Simulation summary

According to transition-state theory on rev-vdW-DF2//r²SCAN+rVV10, Mo(CO)6 adsorbed on a full inhibitor layer of pyridine (bound by pyridine → C5H4N* + ½ H2; 4.7 per nm²), less one molecule per cell, on bare W(110) (1.48 nm² cell, gas at 10 Pa) (remark: not checked against measurements; with estimated vibrations) has a log10 θ_mol,eq (fractional, non-reactive) at 250 °C of -6.4.

At the r²SCAN ΔSCF on r²SCAN+rVV10 geometries level, a Cl atom (in Cl3Hf; bonded to Hf; one of 3 alike) of the adsorbed product of the step O-H* + HfCl4 → O-HfCl3* + HCl on OH-terminated Si(111) (one OH per surface Si atom) (coverage 0.87 per nm²) (remark: its lab check passed, but had no case like this; an idealized termination; the product may have lower forms) shows a Cl 2p3/2 core-level binding energy (CLBE, from the surface's pre-adsorption vacuum level, aligned to one measured peak) of 202.98 eV.

At the PBE0-D3(BJ)/SMD//B3LYP-D4 level, the wet-etch step in which HF in water breaks the Ge-O bond of the GeO₂ cluster model Ge(OH)₃-OGe(OH)₃ (3 further explicit waters, etchant at 1 mol/L, associative path) (remark: this method missed its lab check; the change with temperature is unreliable) shows a log10 of the pseudo-first-order Eyring rate constant per bond in s⁻¹ at 80 °C and 1 mol/L etchant of 6.5.

At the harmonic transition-state theory on RPBE//rev-vdW-DF2 level, SiH₂(ads) → SiH(ads) + H(ads) on NiSi(010) (Ni/Si termination, b < a < c) (remark: the saddle has no imaginary mode on a rigid slab) shows a decadic logarithm of the forward rate coefficient in s⁻¹ at 200 °C of 11.4, a decadic logarithm of the forward rate coefficient in s⁻¹ at 300 °C of 11.6, a decadic logarithm of the forward rate coefficient in s⁻¹ at 400 °C of 11.8 and a 300 °C reverse rate constant per site at unit coverages, log10(k/s⁻¹) of 9.9.

According to HSE06 ΔSCF on r²SCAN+rVV10 geometries, a B atom (bonded to 3 Cl, and to N of the surface) of intact adsorbed BCl3 on NH₂/NH-terminated β-Si₃N₄(0001) with 6.0 NH₂ nm⁻² and 6.0 NH nm⁻² (coverage 0.67 per nm²) (remark: its lab check passed, but had no case like this) has a B 1s core-level binding energy (CLBE, from the surface's pre-adsorption vacuum level, aligned to one measured peak) of 196.46 eV.

According to r²SCAN+rVV10, one W adatom on the Cu(100) surface biaxially compressed by 1.5% (remark: this method missed its lab check on metal adatoms; functionals disagree on its spin) has an atomic adsorption energy with respect to the isolated atom (negative means binding) of -3.524 eV.

At the ωB97M(2)//PBE0-D3(BJ) level, the gas-phase reaction GaI3 + NH3 → GaI2(NH2) + HI (remark: not checked against measurements) shows a reaction enthalpy change, ΔH_rxn (298 K) of 78.3 kJ/mol.

According to transition-state theory on r²SCAN-D4//PBE0-D3(BJ), the gas-phase reaction GeH3(NHtBu) → GeH2 + tBuNH2 (remark: not checked against measurements) has a log10 k_uni (s⁻¹) in the high-pressure limit at 200 °C of -9.6, a log10 k_uni (s⁻¹) in the high-pressure limit at 300 °C of -5.6 and a log10 k_uni (s⁻¹) in the high-pressure limit at 400 °C of -2.7.

According to RPBE+D4, diffusion of the Si vacancy along the coincidence interface of tetragonal MoSi2(110) with two sheets of graphene (matched at 4:13 surface cells, rotated by 13.9°, graphene strained by 2.1% and 1.8%) (remark: the same calculation in r2SCAN missed its lab check; an idealized interface) has a ΔE_m ([1̄11]) of 0.60 eV, an in-plane migration barrier perpendicular to [1̄11] of 0.60 eV, a lowest activation energy for migration along the boundary minus that in the bulk of -0.03 eV and a migration barrier in the easiest direction minus the bulk's, plus the segregation energy of -2.15 eV.

At the rev-vdW-DF2 level, an adlayer of atomic C on Al-terminated Al3Ti(110) (1.4 nm² cell) (remark: the surface itself rearranges; at best metastable in rev-vdW-DF2; lies above a mixture of thinner and denser layers in rev-vdW-DF2) shows an electron work function at a surface coverage of 6.4 nm⁻² of 4.29 eV.

According to DD-PBE0 on HSE06 geometries, the P–H complex (P(C)–Hᵢ) in 4H-carborundum (4H polytype, charge +1, spin 1/2, on the hexagonal site of C, about Cs symmetry, nucleus: C with 4 Si at 1.86 to 1.90 Å, 4.8 Å from the atom with the most spin) (remark: this charge is never the stable one) has a carbon-13 contact hyperfine coupling of 13.1 MHz, a dipolar part of the ¹³C hyperfine interaction, (A∥ − A_iso)/2 of 2.75 MHz and a Voronoi spin population of the atom of 0.027 electrons.

According to TASK on r²SCAN geometries, InP (F-43m) with Ge on 6.25% of the P sites (1.2×10²¹ cm⁻³) (periodic array of neutral dopants, at the undoped r2SCAN+rVV10 lattice, no spin-orbit coupling) (remark: not checked against measurements; the mass is rough, as the band is strongly mixed) has a zone-folding-corrected Fermi velocity ratio v_F(doped)/v_F(undoped band) of 1.03.

At the r²SCAN+rVV10 level, an unsupported (100) nanosheet comprising 8 cationic layers of c-HfO₂ (Fm-3m) (bare, held to its symmetry) (remark: not checked against measurements; keeps its phase only while its symmetry is held; the k-mesh can miss a band edge) shows a mean IE of the two faces of 6.88 eV, an electron affinity averaged over both surfaces of 4.34 eV and a theoretical E_g (counting any surface states) of 2.5 eV.

According to HSE06, B migration by the interstitial mechanism in wurtzite AlN (P63mc) (path: the lowest for long-range travel within one plane, charge +3) (remark: not checked against measurements) has a migration energy of 1.18 eV, a migration volume ΔV_m = ∂E_m/∂P of 1.5 Å³, a ∂E_m/∂ε_biax in the (001) plane, tensile strain positive of -105 meV/%, a (∂E_m/∂ε)_min over orientations, uniaxial stress along [100], tension positive of -66 meV/% and a largest (most positive) strain coefficient of the migration energy among orientations, under uniaxial tension along [100] of 11 meV/%.

At the r²SCAN level, Al segregant at the O-terminated Mo(110)/SiO₂(0001) coincidence interface (SiO₂ as α-quartz) (substituting on the most compressed Mo site, one solute atom per 1.19 nm², matched at 17:6 surface cells, rotated by 4.7°, SiO2 strained by -0.9% and -4.3%) (remark: not checked against measurements; an idealized interface, with no sites tried inside the SiO2; the partner has distorted) shows an energy of the segregated solute minus that of the solute on a substitutional site in bulk Mo of -0.08 eV.

According to LDA, a 5-layer stack of WSe2 in AbA CaC BcB CbC BcB stacking (sites lettered from the bottom, anions in capitals) (remark: not checked against measurements) has an energy of the valence band top measured from the vacuum level above of -5.029 eV and a conduction band edge with respect to the vacuum level above the slab of -4.098 eV.

According to PBE0-D3(BJ)//ωB97X-D3(BJ), the gas-phase ion-pair formation e⁻ + BMe2(AsH3) → BMe2⁻ + AsH3⁺ + e⁻ (remark: not checked against measurements; the neutral has a lower form) has a thermochemical reaction threshold ΔE(0 K) of 10.43 eV.

According to LAK on r²SCAN geometries, an O atom (neighbours Ga at 1.90 Å (which has 6 O), Zn at 1.96 Å (5 O), In at 2.02 Å (5 O); 3.18 Å from the defect) at an O vacancy (charge +2; the missing O was bonded to 3 In and 1 Zn; nearest metals In at 2.4 Å, In at 2.6 Å, Zn at 2.6 Å, In at 2.7 Å and In at 3.3 Å) in a-InGaZnO (In:Ga:Zn = 4:1:1) (remark: such values missed their lab check; a learned potential made the glass) has a ¹⁷O quadrupolar coupling constant C_Q of -4.59 MHz and a quadrupole asymmetry parameter η of 0.73.

At the r²SCAN ΔSCF on r²SCAN+rVV10 geometries level, a C atom (bonded to 3 H and C; one of 8 alike) of intact adsorbed Ti(OiPr)4 on hydroxylated (0001) surface of α-Al₂O₃ with a bridging OH density of 15.3 nm⁻² (coverage 0.73 per nm²) (remark: its lab check passed, but had no case like this) shows a C 1s core-level binding energy (CLBE, from the surface's pre-adsorption vacuum level, aligned to one measured peak) of 289.41 eV.

According to scalar-relativistic CCSD(T), an isolated system of one neutral sodium atom and one neutral cobalt atom (lowest electronic state found, head-on collision, by centre-of-mass energy) (remark: not checked against measurements; less sure, as one determinant describes the pair poorly) has a r_min at 3000 eV of 0.2737 Å.

According to PBEsol ΔSCF on r²SCAN+rVV10 geometries, a surface Si atom (bonded to 3 O, and to Cl of the adsorbate; 0.9 Å below the adsorbate-free surface's top heavy atom) beside reacted TaCl5 (inserted into a surface Si-O bond) on SiO₂ (amorphous, dried, strained and exposed Si, free OH: 1.4/nm²) (coverage 0.69 per nm²) (remark: its lab check passed, but had no case like this; one small patch, and a learned potential made the glass; the surface is metastable, as it has a lower form; other products may be lower) has a Si 2p3/2 core-level binding energy (CLBE, from the surface's pre-adsorption vacuum level, aligned to one measured peak) of 109.00 eV and a Si 2p3/2 binding energy shift relative to the substrate peak of 0.43 eV.

According to harmonic transition-state theory on RPBE//rev-vdW-DF2, the reaction MoO(Cp)* → Mo(Cp)* + O* on Mo(321) has a decadic logarithm of the forward rate coefficient in s⁻¹ at 200 °C of 7.2, a decadic logarithm of the forward rate coefficient in s⁻¹ at 300 °C of 8.2, a decadic logarithm of the forward rate coefficient in s⁻¹ at 400 °C of 8.9 and a 300 °C reverse rate constant per site at unit coverages, log10(k/s⁻¹) of 9.7.

According to scalar-relativistic PBE0, an isolated pair of neutral B and F atoms (lowest electronic state found, head-on collision, by centre-of-mass energy) (remark: not checked against measurements) has a r_min at 1000 eV of 0.2102 Å and a r_min at 3000 eV of 0.113 Å.

According to ωB97M-V/SMD//B3LYP-D4, the aqueous cleavage of the Ge-O bond of GeF3-OSiH3 (a cluster model of SiGe's oxide) by HF2⁻ (3 further explicit waters, etchant at 1 mol/L, associative path) (remark: this method missed its lab check) has a relative free energy of the product complex (PC) at 25 °C, with the sum of the isolated reactants set to zero of -93.2 kJ/mol.

According to rev-vdW-DF2, the reaction Mo(N(CH3)2)4* → Mo(CH3NCH2)(N(CH3)2)3* + H* on Si-terminated tetragonal MoSi2(112) (remark: this method missed its lab check) has a forward activation barrier from the adsorbed reactant of 1.23 eV and a TS energy vs. gas-phase reactant of -0.47 eV.

According to r²SCAN+rVV10, wurtzite-structure Al₀.₈₃Sc₀.₁₇N with 12.5% of its cation sites occupied by Lu (stress-free, one quasi-random Al34Sc8Lu6N48 cell) has a static dielectric tensor component ε_11 = ε_22 at constant strain (3 ∥ c) of 9.18 and a static dielectric constant along c at fixed strain of 12.34.

According to rev-vdW-DF2, F out-diffusion at the Si-terminated tetragonal WSi₂(112) surface (1.2 F atoms/nm², from its most stable site up to 2.15 Å deep to that on the surface) (remark: not checked against measurements; only for the fall into a nearer minimum, so the whole way out may be far slower; the saddle leads to a state with a displaced host atom) has a kinetic prefactor (300 °C) of 8.6e+12 s⁻¹.

According to r²SCAN, CoSi2 (Fm-3m) (fluorite-type structure, under a constant hydrostatic pressure of 8 GPa, in tension along [111], other stresses relaxed, stress and strain counted from the hydrostatic state) (remark: the structure may change to another form before the highest stress) has an ε_trans along [11̄0] at ε_axial = +10% of -3.1 %, an ε_trans along [11̄0] at ε_axial = +12.5% of -3.7 %, an ε_trans along [11̄0] at ε_axial = +15% of -4.2 %, an ε_trans along [11̄0] at ε_axial = +17.5% of -4.6 %, an ε_trans along [11̄0] at ε_axial = +20% of -5.0 % and an ε_trans along [11̄0] at ε_axial = +22.5% of -5.5 %.

According to PBEsol, Al vacancy diffusion in Al (aluminium) (Fm3̄m, No. 225) (path: a nearest-neighbour hop) has a migration energy of 0.63 eV.

According to scalar-relativistic r²SCAN, an isolated system of one neutral fluorine atom and one neutral nickel atom (lowest electronic state found, spin-unrestricted) has an expectation value of S² at a separation of 0.4 Å of 0.77, an expectation value of S² at a separation of 0.45 Å of 0.77, an expectation value of S² at a separation of 0.5 Å of 0.77, an expectation value of S² at a separation of 0.6 Å of 0.76, an expectation value of S² at a separation of 0.7 Å of 0.77 and an expectation value of S² at a separation of 0.8 Å of 0.78.

According to HSE06 + Boltzmann transport with a constant relaxation time, Pd3Tl2Se2 (R-3m) (r2SCAN structure) (remark: the same calculation in r2SCAN missed its lab check on Hall coefficients for a constant mean free path) has a weak-field ordinary Hall coefficient at 295 K with the magnetic field along the a axis of -6.00 ×10⁻¹⁰ m³/C, an ordinary Hall coefficient R_0 in the low-field limit (T = 295 K, H ∥ c, negative for electrons) of -6.63 ×10⁻¹⁰ m³/C and an orientation-averaged normal Hall coefficient at 295 K (low field, negative for n-type conduction) of -6.21 ×10⁻¹⁰ m³/C.

According to rev-vdW-DF2, solid Al(CH2tBu)2(acac) (CH2tBu has SMILES CC(C)(C)[CH2-]) (molecular crystal, space group P-1, 2 formula units per primitive cell, hypothetical packing copied from the In analogue) has an Al-O bond length (avg.) of 1.855 Å, an Al-C bond length (avg.) of 1.989 Å, a shortest intermolecular carbon–hydrogen contact distance of 2.65 Å, a shortest intermolecular H···H distance of 2.19 Å, a shortest intermolecular oxygen–hydrogen contact distance of 2.74 Å and a shortest intermolecular aluminum–oxygen contact distance of 3.60 Å.